Simulation summary

CCSD(T)//ωB97X-D3(BJ) run on protonolysis reaction Ti(CH₃)Cl₃ + (CH₃)₃CNH₂ → Ti((CH₃)₃CNH)Cl₃ + CH₄ in the gas phase (remark: the same calculation in ωB97M-V missed its lab check on transition metals' reaction enthalpies) finished: ΔHr(T = 298 K) = -128.5 kJ mol⁻¹
r2SCAN meta-GGA run on In-Ga-Zn oxide (amorphous, 3:2:1 metal atomic ratio), O atom (bonded to 1 In, 1 Ga and 2 Zn; 3.30 Å from the defect) at an O vacancy holding one H (charge -1; as H on metal; the missing O was bonded to 2 In, 1 Ga and 1 Zn; nearest metals Zn at 1.8 Å, Ga at 2.0 Å, In at 2.2 Å, In at 2.6 Å and In at 3.3 Å) (remark: such values missed their lab check; a learned potential made the glass; it may ionize in a larger cell; metals trap two of the electrons, and in HSE06 such forms are almost never as stable as charge +1; includes a lasting rearrangement of the glass) finished: ¹⁷O quadrupole coupling constant (C_Q) = 2.17 MHz, quadrupolar asymmetry parameter ηQ = 0.40
PBEsol on r²SCAN geometries run on NbB₂ (space group P6/mmm), indium dopant on a boron site (remark: not checked against measurements) finished: solution energy of In relative to bulk In and bulk B = 7.57 eV
HSE06 ΔSCF on r²SCAN+rVV10 geometries run on bare (101̄0) face of GaN, surface Ga atom (bonded to 3 N, and to C of the adsorbate; 0.1 Å above the adsorbate-free surface's top heavy atom) beside intact adsorbed C2H4, at a coverage of 1.01/nm² (remark: its lab check passed, but had no case like this; its calibration, in a metal, may not carry over) finished: binding energy Eb of the gallium 2p3/2 level with respect to the vacuum level of the surface without adsorbates (calibrated to one measured line) = 1121.60 eV
r²SCAN molecular dynamics run on β-Si3N4(0001) with 6.0 NH2 and 6.0 NH per nm², then modified (NH2 replaced by Br: 0.7 per nm²), recoil ejection of SiBr from the surface, outward-normal kick to SiBr (3× Si-N surface bonds, Si at −2.30 Å relative to the highest atom), 1.50 nm² cell area, 0 K, one trajectory, 64.16 eV recoil, fragment comprising the kicked atoms and ligands that remained bound to them, less any that dissociated finished: height gained by the departing fragment at t = 5.05 fs = 0.54 angstrom, height gained by the departing fragment at t = 10.12 fs = 1.06 angstrom, height gained by the departing fragment at t = 15.23 fs = 1.57 angstrom, height gained by the departing fragment at t = 20.34 fs = 2.06 angstrom, height gained by the departing fragment at t = 25.47 fs = 2.55 angstrom, height gained by the departing fragment at t = 30.62 fs = 3.02 angstrom
r²SCAN on PBEsol geometries run on a-W₆₀Si₁₅C₂₅, structure obtained by quenching the liquid (remark: a learned potential made the glass) finished: N(EF) = 0.45 states/(eV atom)
DD-PBE0 on HSE06 geometries run on hexagonal La₂O₃ (space group P3̄m1), defect pair of a fluorine dopant on an oxygen site and a germanium dopant on a lanthanum site, charge -1, spin 1/2, on the O site with 4 La at a mean 2.39 Å, about C1 symmetry, nucleus: La with 7 O at 2.34 to 3.10 Å, 3.72 Å from the atom with the most spin (remark: this charge is never the stable one; the isotropic part lacks core polarization) finished: ¹³⁹La isotropic hyperfine coupling constant = 9.85 MHz, lanthanum-139 axial hyperfine parameter b (with A∥ = a + 2b) = 3.20 MHz
HSE06 hybrid DFT run on wurtzite AlN (space group P63mc), Ga on Al's site next to Zn on Al's site, charge 0, spin 1/2, about Cs symmetry, nucleus: N with 2 Al at 1.85 Å, 1 Ga at 1.95 Å and 1 Zn at 1.96 Å, 3.23 Å from the atom with the most spin finished: ¹⁴N isotropic hyperfine coupling constant = 3.68 MHz, nitrogen-14 anisotropic hyperfine parameter (A∥ − a)/2 = 3.99 MHz, ¹⁴N NQCC = 1.51 MHz, electric field gradient asymmetry parameter = 0.69, spin-up minus spin-down electron count in the atom's Voronoi cell = 0.075 electrons, PAW-sphere s spin population of the atom = 0.002 electrons
PBEsol ΔSCF on r²SCAN geometries run on orthorhombic Hf0.5Zr0.5O2 between TiN(111) electrodes with 5.6 more O per nm², Hf atom (bonded to 6 O at 2.05 to 2.43 Å and 1 N at 2.09 Å; bonded to the added N; 2.8 Å into the orthorhombic Hf0.5Zr0.5O2 from the electrode's outer plane that the polarization points towards) at N on O's site (1.5 Å outside the electrode's outer plane that the polarization points towards) in a stack (remark: atoms' shifts narrowly missed their lab check; one small model of the interface; the oxide has a head-to-head domain wall; without the defect, a final state screened by an electron from the metal, up to 1 eV under the poorly screened one; a final state screened by an electron from the metal, up to 1 eV under the poorly screened one; the frozen core made Hf's shifts 21% too large in test molecules) finished: Hf 4f CLS vs. the same atom with the defect absent = -0.41 eV, Hf 4f chemical shift due to initial-state effects, relative to the same atom in the defect-free system = -0.44 eV, final-state contribution to the Hf 4f core-level shift relative to the same atom without the defect = 0.03 eV
LAK on r²SCAN geometries run on amorphous oxide of In and Ga in the atomic ratio 2:1, Ga atom (neighbours O at 1.82, 1.87, 1.94 and 1.99 Å; nearest metal Ga at 2.91 Å; 2.08 Å from the defect) at an O vacancy with one H 2.7 Å away (charge 0; as H on metal; the missing O was bonded to 2 In and 2 Ga; the metals nearest to the vacant site are In at 1.9 Å, Ga at 2.1 Å, In at 2.2 Å, Ga at 2.5 Å and Ga at 3.6 Å) (remark: not checked against measurements; a learned potential made the glass; the isotropic part lacks core polarization; this form is never the stable one in HSE06) finished: Fermi contact term of the ⁶⁹Ga nucleus = 600 MHz, ⁶⁹Ga hyperfine tensor principal component with the smallest absolute value = 564 MHz, intermediate-magnitude ⁶⁹Ga A-tensor principal component = 566 MHz, gallium-69 principal hyperfine parameter A of largest magnitude = 671 MHz
RPBE//rev-vdW-DF2 run on Al(CH₃)₃ adsorbed on the Rh(111) surface precovered with 11.9 × 10^14 Al atoms/cm², periodic surface cell of 1.01 square nanometres (remark: the same calculation in rev-vdW-DF2 missed its lab check on clean surfaces; an adsorbed state may be short-lived; the search may have missed a lower arrangement of the layer) finished: surface binding energy of the adsorbate, Eb (negative if bound) = 0.14 eV
r²SCAN+rVV10 run on amorphous SiO₂ with a surface OH concentration of 4.1 per nm², reaction O-H* + O-V(NMe2)3* → (O)2V(NMe2)2* + HNMe2 (later ligand exchange; following O-H* + V(NMe2)4 → O-V(NMe2)3* + HNMe2; the grafted V is bonded to one O of the surface), 1.45 nm² simulation cell (remark: one patch of a glass that a learned potential made) finished: net Bader charge of the reacting O atom at the saddle point = -1.53 e, net Bader charge of the reacting H atom at the saddle point = 0.58 e, net Bader charge of the reacting V atom at the saddle point = 1.94 e, net Bader charge of the reacting N atom at the saddle point = -1.19 e
r2SCAN meta-GGA run on amorphous oxide of Ga and Zn in the atomic ratio 1:5, O atom (bonded to 1 Ga and 2 Zn; 3.18 Å from the defect) at an O vacancy holding one H (charge -1; as H on metal; the missing O was bonded to 5 Zn; nearest metals Zn at 2.0 Å, Zn at 2.0 Å, Zn at 2.2 Å, Zn at 2.4 Å and Zn at 2.5 Å) (remark: not checked against measurements; a learned potential made the glass; it may ionize in a larger cell; metals trap two of the electrons, and in HSE06 such forms are almost never as stable as charge +1; without the cell's charged background, about 0.2 eV higher per unit of positive charge; with the core hole its sign may differ) finished: ΔEB(O 1s, initial state) with respect to the pristine-film O average = -0.24 eV, change in the atom's initial-state O 1s binding energy on introducing the defect = 0.02 eV
r²SCAN (VASP) run on Au (space group Fm3̄m), Ir on Au's site at the coherent twin boundary on (111) (remark: not checked against measurements) finished: segregation energy at the site closest to the fault plane (negative = bound) = 0.064 eV, E_seg at the most stable site near the fault, negative for binding = 0.043 eV
RPBE//r²SCAN+rVV10 run on (2×2) reconstruction of clean GaAs(111)B, reaction AsH2C(CH3)3(g) → AsHC(CH3)3* + H* (dissociative adsorption) at two atoms of one trimer (bare As and bare As), 1.66 nm² simulation cell (remark: not checked against measurements) finished: E_ads before reaction (negative = bound) = 0.28 eV, product energy referenced to the separated reactants = 0.45 eV
DD-r²SCAN run on InGaZnO4 (space group P2/m), Sn on In's site next to a vacancy of Zn, with its cations ordered, on the In site with 6 O neighbours at a mean 2.19 Å, net spin 1 μB at charge 0 and 0 μB at charge -1 (remark: one charge is never the lowest (negative U); such values missed their lab check) finished: reorganization energy in charge state 0, from the optimized geometry of charge state -1 = 1.14 eV, Huang–Rhys factor S for relaxation in charge state 0 from the geometry of charge state -1 = 44, effective vibrational energy ħΩ of the charge 0 state along the 0/-1 configuration coordinate = 22 meV, reorganization energy in charge state -1, from the optimized geometry of charge state 0 = 1.55 eV, Huang–Rhys factor S for relaxation in charge state -1 from the geometry of charge state 0 = 45, effective vibrational energy ħΩ of the charge -1 state along the 0/-1 configuration coordinate = 31 meV
DD-PBE0 on HSE06 geometries run on HfZrO₄ (space group Pc), defect pair of a tungsten dopant on a hafnium site and interstitial hydrogen, polar orthorhombic phase, Hf and Zr in alternate (001) planes, charge +1, spin 1, about C1 symmetry, nucleus: Zr with 7 O at 2.03 to 2.27 Å, 3.37 Å from the atom with the most spin (remark: hardly checked against measurements for such a metal; the isotropic part is numerically unsure by about 3 MHz; the isotropic part lacks core polarization) finished: a_iso(⁹¹Zr) = -7.54 MHz
HSE06 hybrid DFT run on ferroelectric orthorhombic HfO₂, defect pair of a nitrogen dopant on an oxygen site and a strontium dopant on a hafnium site, lowest-energy configuration for each charge state (remark: not checked against measurements) finished: P_min (q = -1, EF at VBM), lowest principal value of the elastic dipole tensor Pij (P > 0 for expansion) = 12.8 eV, second-largest principal value of the elastic dipole tensor Pij at q = -1 with the Fermi level at the valence band edge (positive sign for expansion) = 20.3 eV, P_max(q = -1, EF = E_VBM), largest eigenvalue of the elastic dipole tensor (positive = expansion) = 24.0 eV
r²SCAN+rVV10 run on pristine Mo(110), band of the W-F stretch of F bonded to Mo and W (2 modes per cell) at the reacting site before the step WF5* → WF4* + F* (earlier: WF6 dissociates at its bond to F), slab model with a cell area of 1.1 nm² (remark: not checked against measurements) finished: IR band intensity per simulation cell (electric field along the surface normal) = 4.5 km/mol
r2SCAN meta-GGA run on Nb4N3 (space group I4/mmm), H trapped at a vacancy of Nb, the lowest of the inequivalent Nb sites, H next to 5 Nb finished: H Bader charge = -0.63 e, Bader atomic volume of hydrogen = 6.3 Å³
r2SCAN meta-GGA run on HfC (space group Fm3̄m), vacancy-mediated migration of ruthenium, C-site substitutional–vacancy pair, vacancy also on the C site (remark: not checked against measurements; activation energies built on it missed their lab check) finished: barrier to long-range 3D migration = 2.84 eV, highest saddle-point energy for solute jumps, relative to the most stable solute–vacancy pair = 0.42 eV
r2SCAN meta-GGA run on intergranular carbon diffusion along the Σ3(112)[11̄0] symmetrical tilt boundary in fcc iridium (remark: this method missed its lab check) finished: energy of C in the substitutional position above its ground-state configuration there = 0.97 eV, E(C_i) − E(most stable C state there) = 0.00 eV
HSE06 hybrid DFT run on diamond cubic Si, defect pair of a germanium substitutional and a tellurium substitutional, charge +1, spin 1/2, about C3v symmetry, nucleus: Ge with 3 Si at 2.37 to 2.38 Å and 1 Te at 2.73 Å, part of the defect and with the most spin (remark: probably depends on the cell's size; sensitive to the k-mesh; rough, as it's sensitive to the k-mesh; the isotropic part lacks core polarization) finished: ⁷³Ge principal hyperfine coupling constant of smallest magnitude = 2.07 MHz, ⁷³Ge A-tensor principal component (second largest in magnitude) = 2.07 MHz, principal component of A(⁷³Ge) with the largest absolute value = -11.5 MHz
ωB97M-V//ωB97X-D3(BJ) run on gas-phase dissociation V(OH)(OEt)3⁺ → V(OEt)3 + OH⁺ (remark: not checked against measurements) finished: 0 K dissociation energy = 9.78 eV
r2SCAN meta-GGA run on Ru at the coincidence interface of Ir(111) with TiN(001), one solute atom per 1.02 nm², matched at 16:11 surface cells, rotated by 4.3°, TiN strained by 3.6% and 0.3% (remark: not checked against measurements; an idealized interface, with no sites tried inside the TiN) finished: free-surface segregation energy of a solute from a substitutional site in bulk Ir to the Ir fracture surface (negative if bound) = -0.10 eV
DFT-LDA run on bilayer of SnSSe (Se-Sn-S from the bottom) on SnSSe (S-Sn-Se from the bottom) in AbC CbA stacking, site letters run upward through the stack, cations lowercase and anions uppercase (remark: not checked against measurements) finished: stacking energy ΔE_stack relative to the AbC AcB registry = 96.31 meV per unit cell, vdW gap d_vdW (atomic plane to atomic plane) = 3.750 angstrom
HSE06 + one-dimensional multiphonon theory run on zinc-blende SiGe (space group F-43m), B on Si's site next to a vacancy of Si, an ordered alloy, net spin 1 μB at charge 0 and 2 μB at charge -1 (remark: the spin is unsure; from an extrapolated curve; other routes probably dominate; such values missed their lab check badly, and real capture can be far faster) finished: electron trapping cross-section at room temperature, direct multiphonon mechanism, trap charge 0 before capture = 4.6e-22 cm², electron trapping cross-section at 450 K, direct multiphonon mechanism, trap charge 0 before capture = 5.9e-20 cm², electron capture coefficient Cn at room temperature by direct multiphonon capture, initial charge state 0 = 9.4e-15 cm³/s, thermal activation energy of σn near 300 K, electron capture at q = 0 = 0.35 eV
rev-vdW-DF2 run on Si₂Cl₆* dissociating to SiCl₂SiCl₃* + Cl* on Ni/Si-terminated NiSi(111) at 1.9 Me-amd/nm², 1.54 nm² cell, Me-amd: N,N'-dimethylacetamidinate (remark: this method missed its lab check on clean surfaces' barriers; the search may have missed a lower arrangement of the layer; the clean surface's cell may differ in width) finished: ΔETS relative to the clean surface (gas-phase reference for both) = -0.03 eV
rev-vdW-DF2 run on bare Co(0001), ordered monolayer of the carboxylic acid C19H38O2 (R-COOH → RCOO* + ½ H2, R = octadecyl), 4.76 molecules per nm², 1 per cell (remark: not checked against measurements; uncertain by about 0.2 μB) finished: spin moment change Δms of the FM slab on coating = -0.1 μB per molecule
r2SCAN meta-GGA run on interstitially incorporated Zn in amorphous Ni₆₀Nb₄₀, inserted into the largest voids, then relaxed, average over sites (remark: this method missed its lab check; a learned potential made the glass; single hops understate the barrier to diffusion) finished: Em of the easiest single hop = 1.23 eV
rev-vdW-DF2 run on the reaction Si3H8* + Br* → SiH3SiH2SiH2* + HBr* on Si-terminated NbSi2(10-12) precovered with 6.5 Br per nm², 1.53 nm² cell (remark: this method missed its lab check on clean surfaces' barriers; the surface itself rearranges; the layer rearranges into a higher form than its reference, and a lower one may exist; only an estimate, as no saddle converged; it binds differently on the clean surface; the clean surface's value is doubtful) finished: ΔETS relative to the clean surface (gas-phase reference for both) = 2.52 eV
r2SCAN meta-GGA run on Mo₂C (space group Pbcn), vacancy-mediated migration of zinc, on the Mo site, paired with a V_Mo, axes a < c < b finished: Bader charge of Zn in the lowest-energy configuration = 0.62 e, μ(Zn) in the lowest-energy state = 0 Bohr magnetons, relaxation volume in the lowest-energy state = -5.3 Å³, shortest Zn–C interatomic distance in the most stable configuration = 2.14 angstrom